At the RPBE//rev-vdW-DF2 level, CH3 on Rh(111) with 4.0 preadsorbed CH per nm² (surface cell area 1.01 nm²) (remark: the same calculation in rev-vdW-DF2 missed its lab check on clean surfaces) shows an adsorption energy (negative values indicate binding) of -1.51 eV and an adsorption energy relative to that on the clean surface (positive = destabilized) of -0.10 eV.

At the ωB97M-V//r²SCAN+rVV10 level, SiH2 adsorbed on the hydroxylated α-Al2O3 (0001) surface (15.3 bridging OH nm⁻²) (associative (non-dissociative) adsorption at 0.73 nm⁻²) (remark: not checked against measurements) shows an E_ads (negative for stable adsorption) of -1.81 eV.